GaBP2 (#115) / PBEsol on HSE06 bands with spin–orbit coupling (remark: doubtful) / μe in the basal plane at 300 K: 986.7 cm²/(V s) / electron mobility along the stress direction at 300 K: 986.7 cm²/(V s) / μh along c at 300 K: 808.3 cm²/(V s) / average hole mobility perpendicular to the stress at 300 K: 745.6 cm²/(V s)